DFT results

* rhombohedral CoHf2V3 (R-3m): r²SCAN (remark: doubtful: the average over energy may be far from the value at the Fermi level itself, and can even change the other way) mean density of states in a window of roughly ±0.4 eV centred on EF 0.892 states/eV per atom
* orthorhombic Au2Nb (Cmmm): GGA-PBEsol ΘD (elastic) 286.4 K
* monoclinic Li2Mn3Te4 (Cm): PET-OMat-S (machine-learned potential) average volume per atom 27.8 Å³ per atom
* InGa4Sb5 (I-4): GGA-PBEsol incompressibility 49 GPa